1. GaN(0001) surface with Cl at three-quarter coverage with respect to the top Ga layer, recoil ejection of N from the surface, N sitting 2.76 Å below the top atom, 4-fold coordinated to substrate Ga, kicked straight out along the normal, lateral cell area 1.05 nm², 0 K: r2SCAN molecular dynamics (remark: not checked against measurements; it probably has to squeeze past another atom) threshold recoil energy 12.1 eV, recoil threshold energy normalised by the frozen-atom removal energy 1.40
2. fluorinated (1̄11) surface of monoclinic HfO₂ with 18.3 fluorine atoms per square nanometer, recoil ejection of HfF from the surface, collective outward-normal kick to HfF, 4 Hf-O and 4 Hf-F surface bonds, Hf 2.02 Å below the highest atom, 1.31 nm² cell, 0 K: r2SCAN molecular dynamics (remark: not checked against measurements; it probably comes clear as an ion, and the cost of making it neutral is counted; may be off, as the trajectory didn't conserve energy well; it passes close to another atom; the threshold for a recoil of one of its atoms alone could be quite different) recoil threshold Eth, Hf removed as HfF₃ 12.2 eV
3. β-Si₃N₄ (101̄0), starting from the bare surface, with 3 O in place of 2 N at 3.0 per nm², recoil ejection of SiO from the surface, kick away from the surface along its normal, on SiO as a whole incl. bridging ligands, 2 Si-N, 1 Si-O and 1 O-Si anchoring bonds, Si 0.88 Å below the topmost atom, 1.32 nm² cell, 0 K: r2SCAN molecular dynamics (remark: not checked against measurements; it passes close to another atom; the threshold for a recoil of one of its atoms alone could be quite different) recoil threshold Eth, Si removed as SiO₂ 13.5 eV
4. hydroxylated α-Al₂O₃(0001) with bridging OH at 15.3 per nm², recoil ejection of H from the surface, hydrogen at the very top of the slab, attached through 1 H–O bond, recoiling perpendicularly outward, 0 K, 1.37 nm² cell: r2SCAN molecular dynamics (remark: not checked against measurements) threshold recoil energy 5.18 eV, recoil threshold energy normalised by the frozen-atom removal energy 1.03